First-principles data

LaInZnTe3 (space group P21/m) by PET-MAD-S 1.6 (machine-learned potential) → Hill shear modulus 11.82 GPa, isotropic Young's modulus in the Voigt–Reuss–Hill (VRH) scheme 29.38 GPa, Poisson's ratio (Voigt–Reuss–Hill average) 0.242, longitudinal wave velocity of the polycrystalline aggregate 2.535 km/s, isotropic aggregate V_S 1.478 km/s, θ_D from elastic constants 148.0 K
CuAgGa4As2Te4 (space group C222) by DFT-r2SCAN → Hill shear modulus 27.31 GPa, isotropic Young's modulus in the Voigt–Reuss–Hill (VRH) scheme 70.66 GPa, ΔE_mix vs. I-4m2 CuGa2AsTe2 and I-4m2 AgGa2AsTe2 7.144 meV atom⁻¹, Poisson's ratio (Voigt–Reuss–Hill average) 0.294, longitudinal wave velocity of the polycrystalline aggregate 4.037 km/s, isotropic aggregate V_S 2.182 km/s
Ca3HfZr2N6 (space group C2/m) by PET-OMat-S (machine-learned potential) → Hill shear modulus 123.1 GPa, isotropic Young's modulus in the Voigt–Reuss–Hill (VRH) scheme 293.7 GPa, Poisson's ratio (Voigt–Reuss–Hill average) 0.193, longitudinal wave velocity of the polycrystalline aggregate 7.426 km/s, isotropic aggregate V_S 4.580 km/s, θ_D from elastic constants 634.4 K
Sc5As3Se3 (space group Pmm2) by DFT-PBEsol → Hill shear modulus 4.24 GPa, isotropic Young's modulus in the Voigt–Reuss–Hill (VRH) scheme 12.07 GPa, highest Γ-point phonon frequency of the simulation cell 319.7 cm-1, Poisson's ratio (Voigt–Reuss–Hill average) 0.424, longitudinal wave velocity of the polycrystalline aggregate 2.996 km/s, isotropic aggregate V_S 1.085 km/s